Computed values

| crystal | system | functional | remark | Cu–O bond length [angstrom] | Cu(surface)-C(adsorbate) bond distance [angstrom] |
|---|---|---|---|---|---|
| clean Cu<sub>2</sub>O(111) | surface Cu atom (bonded to O, and to C of the adsorbate; 0.6 Å below the adsorbate-free surface's top heavy atom) beside reacted Hf(MeCp)2Me(OMe) (split into C13H17HfO (on O) and CH3 (on Cu)), coverage 0.81 per nm² | r²SCAN+rVV10 | another termination may be more stable; the surface is metastable, as it has a lower form; includes a rearrangement of the slab; other products may be lower | 1.87 | 1.89 |